Computed values

| crystal | system | functional | remark | defect diffusivity at 100 °C in charge state +1, as log10(D in cm²/s) | defect diffusivity at 200 °C in charge state +1, as log10(D in cm²/s) | defect diffusivity at 300 °C in charge state +1, as log10(D in cm²/s) | defect diffusivity at 400 °C in charge state +1, as log10(D in cm²/s) |
|---|---|---|---|---|---|---|---|
| interstitial H in amorphous InGaZnO4 of low density (5.24 g/cm³) | 168-atom sample no. 4 | HSE06 + transition-state theory with r2SCAN prefactors | a learned potential made the glass; the activation energy is too high, to judge by measurements | -18.8 | -15.4 | -13.1 | -11.6 |